{"formula": "MFM capacitor at V = 0 (film: Pca21 Hf0.5Zr0.5O2 (001), both electrodes: RuO2 (100) with O termination)", "case": "8 cation planes thick, ordered alloy, rutile RuO2 strained to fit the film, abrupt single-domain model, polarization counted from cubic fluorite, with 1/2 O removed and 1/2 F added for each outermost cation at its top interface, polarized away from the top interface", "xc": "r²SCAN+rVV10", "remark": "not checked against measurements", "ratio of the out-of-plane polarization in the middle of the film to that of the bulk [%]": 76}
{"formula": "amorphous gallium-zinc oxide (1:5 Ga:Zn)", "case": "Zn atom (bonded to 4 O; 3.75 Å from the defect) at interstitial H (charge -1; as a hydroxyl; nearest metals Zn at 2.3 Å, Zn at 2.3 Å, Zn at 2.4 Å, Zn at 2.4 Å and Zn at 2.5 Å)", "xc": "r2SCAN", "remark": "such values missed their lab check; a learned potential made the glass; it may ionize in a larger cell; metals trap two of the electrons, and in HSE06 such forms are almost never as stable as charge +1; includes a lasting rearrangement of the glass; the sign means little, as η is near 1", "⁶⁷Zn NMR quadrupolar coupling parameter C_Q [MHz]": 8.9, "EFG tensor asymmetry": 0.96}
{"formula": "amorphous indium-gallium oxide (1:5 In:Ga)", "case": "O vacancy (charge +1; the missing O was bonded to 1 In and 2 Ga; nearest metals Ga at 1.6 Å, Ga at 1.7 Å, In at 2.6 Å, Ga at 3.3 Å and In at 3.7 Å)", "xc": "HSE06", "remark": "not checked against measurements; a learned potential made the glass", "excess energy over the mean of the next higher and next lower charge states (positive means never the ground state) [eV]": 1.54}
{"formula": "dissociation of adsorbed CH2C into adsorbed CH2 and adsorbed C on the Si-terminated (112) surface of tetragonal MoSi2", "xc": "harmonic transition-state theory on optB88-vdW//rev-vdW-DF2", "remark": "the same calculation in rev-vdW-DF2 missed its lab check on barriers; the surface itself rearranges; the saddle has no imaginary mode on a rigid slab", "log10(k_f/s⁻¹) at 200 °C": -0.2, "log10(k_f/s⁻¹) at 300 °C": 2.2, "log10(k_f/s⁻¹) at 400 °C": 3.8, "log10 of the reverse rate coefficient in s⁻¹ per surface site at 300 °C, for unit coverages of the reacting species": 8.5}
{"formula": "free-standing Hf0.5Zr0.5O2 slab (parent phase: tetragonal P42/nmc, orientation: (101), cation layers: 5)", "case": "hkl for a 3.6 × 3.6 × 5.2 Å cell, Hf/Zr planes alternating, 2 × (O → 2 F) per face per 45 Å²", "xc": "PBEsol on r²SCAN+rVV10 geometries", "remark": "not checked against measurements; the bare film is only metastable", "E_sub per substitution of 2 F for one O on the pristine slab, using HF and producing H2O (negative when energetically favoured) [eV]": -2.019}
{"formula": "interstitial H in amorphous In-Si oxide (In:Si = 5:1)", "case": "155-atom sample no. 2, Fermi level at the conduction band minimum, against ½H2", "xc": "HSE06", "remark": "a learned potential made the glass; not checked against measurements; includes a lasting rearrangement of the glass", "minimum E_form over sites (q = -1, hydroxyl next to 2 trapped electrons) [eV]": -0.41}
{"formula": "amorphous In-Ga-Zn oxide (In:Ga:Zn = 1:3:6)", "case": "O atom (bonded to 1 In, 1 Ga and 1 Zn; 2.98 Å from the defect) at an O vacancy holding one H (charge +1; as H on metal; the missing O was bonded to 1 Ga and 3 Zn; nearest metals Ga at 1.7 Å, Zn at 2.0 Å, Zn at 2.1 Å, Zn at 2.6 Å and Zn at 3.4 Å)", "xc": "HSE06 on r²SCAN geometries", "remark": "such values missed their lab check; a learned potential made the glass", "¹⁷O quadrupolar coupling constant C_Q [MHz]": 5.07}
{"formula": "V_S + H near the interface of amorphous HfO2 on single-layer WS2", "case": "1.5 Å from interface 1, on the WS2 monolayer side", "xc": "HSE06+D3(BJ)", "remark": "one site in one model; one charge is only metastable; this method missed its lab check", "thermodynamic charge transition level ε(-2/-3) relative to the valence band maximum of monolayer WS2 [eV]": 2.85}
{"formula": "quartz-type germanium oxide", "case": "Ga interstitial migration, path: the lowest for long-range travel along one line, charge +3", "xc": "r2SCAN", "remark": "a rival form or path lies close; not checked against measurements", "lowest principal value of the elastic dipole difference, saddle point minus orientation-averaged ground state (positive = expansive) [eV]": -2.4, "second-largest eigenvalue of the migration dipole tensor P_sad − ⟨P_gs⟩, ground state averaged over its orientations, positive sign for dilation [eV]": -1.8, "largest principal value of the saddle-point elastic dipole tensor relative to the orientationally averaged ground-state dipole tensor (positive for lattice expansion) [eV]": 2.6}
{"formula": "gaseous CuCl(vtms)", "case": "name: chloro(vinyltrimethylsilane)copper", "xc": "G0W0@ωB97X-D3(BJ)//ωB97X-D3(BJ)", "remark": "not checked against measurements", "negative of the energy of occupied level 19 relative to vacuum, counted from the highest, degenerate levels grouped [eV]": 22.4, "negative of the energy of occupied level 20 relative to vacuum, counted from the highest, degenerate levels grouped [eV]": 22.7, "negative of the energy of occupied level 21 relative to vacuum, counted from the highest, degenerate levels grouped [eV]": 23.4, "negative of the energy of occupied level 22 relative to vacuum, counted from the highest, degenerate levels grouped [eV]": 25.4}
{"formula": "wurtzite gallium mononitride", "case": "Mg(Ga)-Al(Ga) associate, charge 0, spin 1/2, about C1 symmetry, nucleus: Ga with 4 N at 1.91 to 1.96 Å, 1.91 Å from the atom with the most spin, the higher in isotropic coupling's size of 2 such", "xc": "PBEsol on HSE06 geometries", "remark": "may not be the lowest state of this charge; not fully relaxed; the cell is far too small for this state; not a gapped ground state in this method; the isotropic part lacks core polarization", "isotropic hf interaction constant a of ⁶⁹Ga [MHz]": -16.5, "anisotropic part (A∥ − a_iso)/2 of the ⁶⁹Ga hyperfine interaction [MHz]": 0.55}
{"formula": "(CH3)2NNH2* decomposition to CH3N(CH2)NH2* + H* over Rh(111) in the presence of coadsorbed ethylcyclopentadienyl (EtCp) at 1.9 nm⁻²", "case": "supercell area of 1.57 nm²", "xc": "harmonic transition-state theory on rev-vdW-DF2", "remark": "this method missed its lab check on clean surfaces' barriers; may be too fast, as any rise to the separated fragments isn't counted", "log10(k_f/s⁻¹) at 200 °C": 6.4, "log10(k_f/s⁻¹) at 300 °C": 7.6, "log10(k_f/s⁻¹) at 400 °C": 8.4}
{"formula": "amorphous gallium-zinc oxide (5:1 Ga:Zn)", "case": "O atom (bonded to 3 Ga; 3.04 Å from the defect) at interstitial H (charge +1; as a hydroxyl; nearest metals Ga at 2.3 Å, Ga at 2.3 Å, Ga at 2.5 Å, Ga at 3.3 Å and Ga at 3.3 Å)", "xc": "r2SCAN", "remark": "such values missed their lab check; a learned potential made the glass", "¹⁷O quadrupolar coupling constant C_Q [MHz]": 5.32, "EFG tensor asymmetry": 0.19}
{"formula": "bilayer of WSiGeN4 (N-Si-N-W-N-Ge-N from the bottom) sliding from AbBcBbA BaAcAaB to AbBcBbA CbBaBbC stacking", "case": "stacking listed bottom to top, anions in uppercase", "xc": "rev-vdW-DF2", "remark": "not checked against measurements; this method probably binds layers somewhat too strongly", "interlayer binding energy (in AbBcBbA BaAcAaB stacking) [meV/Å²]": 25.03, "sliding barrier (out of AbBcBbA BaAcAaB stacking) [meV per unit cell]": 40.72, "sliding barrier per area (out of AbBcBbA BaAcAaB stacking) [meV/Å²]": 5.371, "sliding barrier (out of AbBcBbA CbBaBbC stacking) [meV per unit cell]": 0.80}
{"formula": "zinc-blende InP", "sg": "F-43m", "case": "P on In's site next to a vacancy of In, charge -1, Cs symmetry, local vibrational mode: the 5th highest of 10 found about its light atoms, mostly of atoms other than the defect's P, in a phonon gap", "xc": "r2SCAN", "remark": "its lab check passed, but had no case like this; further local modes may be missing", "ω_harm [1/cm]": 275}
{"formula": "wurtzite aluminium nitride", "case": "O(N)-Ge(Al) associate, charge -1, spin 1/2, about C1 symmetry, nucleus: Ge with 2 N at 1.98 to 2.02 Å, part of the defect and with the most spin", "xc": "HSE06", "remark": "this charge is never the stable one; the isotropic part lacks core polarization", "principal HFCC A(⁷³Ge), smallest in magnitude [MHz]": 27.1, "principal HFCC A(⁷³Ge), intermediate in magnitude [MHz]": 29.1, "⁷³Ge A-tensor eigenvalue of largest magnitude [MHz]": -30.7}
{"formula": "compacted SiO2 glass", "case": "reaction Si-O + HCl → Si-Cl + H-O of one molecule with one Si-O bond, for one representative 1.62 Å Si–O bond, attacked Si coordinated by 4 O, leaving O by 2 Si, Si–O–Si angle 139°", "xc": "rev-vdW-DF2 on r²SCAN+rVV10 geometries", "remark": "the same calculation in r2SCAN+rVV10 missed its lab check on reaction energies; the glass is a bond-switching model; the attacked bond doesn't fully break", "overall reaction energy from the free gas molecule and guest-free glass to the product (negative if downhill) [eV]": 1.90}
{"formula": "reaction Cu(P(CH3)3)(Cp)* → Cu(cyclo[CCHCHCHCH])(P(CH3)3)* + H* on Al-terminated θ-CuAl2(001) precovered with 2.7 CH3CH(CH2)CH3 per nm²", "case": "supercell area of 1.83 nm²", "xc": "harmonic transition-state theory on r²SCAN+rVV10//rev-vdW-DF2", "remark": "the same calculation in rev-vdW-DF2 missed its lab check on clean surfaces' barriers; the surface itself rearranges; a bond is so stretched that an adsorbate may be little more than its pieces; the layer rearranges into a higher form than its reference, and a lower one may exist; the barrier may be far too high, as the path may not begin at the reactant's lowest pose; the search may have missed a lower arrangement of the layer; may be too fast, as any rise to the separated fragments isn't counted", "log10(k_f/s⁻¹) at 200 °C": 5.8, "log10(k_f/s⁻¹) at 300 °C": 7.4, "log10(k_f/s⁻¹) at 400 °C": 8.6}
{"formula": "zinc-blende gallium monophosphide", "case": "Pt(Ga), N↑ − N↓ equivalent to 2 μB at q = +1 and 3 μB at q = 0", "xc": "DD-r²SCAN", "remark": "the spin is unsure; such values missed their lab check", "photon energy of vertical emission on electron capture at charge +1, if radiative [eV]": 1.89, "optical ionization energy (vertical) for electron detrapping from charge 0 [eV]": 2.13, "vertical emission energy for radiative hole capture at charge state 0 [eV]": 0.22, "vertical optical transition energy for hole ionization at q = +1 [eV]": 0.46}
{"formula": "Zn2SnO4 (P4122) with Sb at 3.1×10²¹ cm⁻³ on 25% of Sn sites", "case": "periodically repeated neutral dopants, lattice constants fixed at the undoped r2SCAN values, no SOC", "xc": "LAK on r²SCAN geometries", "remark": "not checked against measurements", "E_F − E_CBM [eV]": 1.776}
{"formula": "reaction Zr(CH3)2Cp2* → Zr(cyclo[CCHCHCHCH])(CH3)2(Cp)* + H* on Al-terminated D023-ZrAl3(110)", "xc": "RPBE//rev-vdW-DF2", "remark": "this method puts whole depositions too far uphill", "ΔE_r (each adsorbed species calculated separately) [eV]": -0.06}
{"formula": "amorphous In-Ga-Zn oxide (In:Ga:Zn = 3:2:1)", "case": "O atom (bonded to 2 In and 2 Zn; 3.81 Å from the defect) at an O vacancy (charge +2; the missing O was bonded to 2 In, 1 Ga and 1 Zn; nearest metals In at 2.4 Å, In at 2.5 Å, Ga at 2.6 Å, Zn at 2.9 Å and Zn at 3.0 Å)", "xc": "HSE06 on r²SCAN geometries", "remark": "such values missed their lab check; a learned potential made the glass", "¹⁷O quadrupolar coupling constant C_Q [MHz]": 2.39}
{"formula": "2H-MoTe2 (P63/mmc) with Br on 2.08% of the Te sites (5.4×10²⁰ cm⁻³)", "case": "bulk layered crystal, periodic array of neutral dopants, at the undoped r2SCAN+rVV10 lattice, site symmetry m", "xc": "r²SCAN+rVV10", "remark": "not checked against measurements; another form is close in energy, and other methods may prefer it", "average distance from Br to its nearest neighbors [Å]": 2.657, "minimum nearest-neighbour distance of Br [Å]": 2.626, "largest distance from Br to a nearest neighbor [Å]": 2.672, "off-site displacement of the bromine atom [Å]": 0.16, "mag. moment/dopant [Bohr magnetons]": 0.99, "average distance from the original host atom to its nearest neighbors before substitution [Å]": 2.722}
{"formula": "non-crystalline Al2O3 layer over a non-crystalline InGaZnO4 underlayer", "case": "Al atom (bonded to 5 O at 1.78 to 1.93 Å; 4.7 Å from the defect's centre; 1.1 Å into the amorphous Al2O3 from the interface) at an O vacancy with added N (charge +5; 1.9 Å into the amorphous InGaZnO4 from the interface) in a stack", "xc": "HSE06 ΔSCF", "remark": "atoms' shifts narrowly missed their lab check; one small model of the interface; includes a wider rearrangement of the stack; an unsure alignment; atoms move off their sites; the passivant doesn't stay bonded at the defect; the frozen core made Al's shifts 12% off in test molecules", "ΔBE(Al 2p) vs. the interior mean of defect-free amorphous Al2O3 [eV]": 0.79}